Calculated properties

In the lab, Zn2GeO4 (hexagonal, R-3) shows a refractive index of 1.769 (at 589 nm, in the basal plane). zinc germanate (space group Imma) was studied in r2SCAN+D3(BJ), where its mean electronic relative permittivity equals 4.082 and its long-wavelength refractive index (mean over directions) equals 2.021.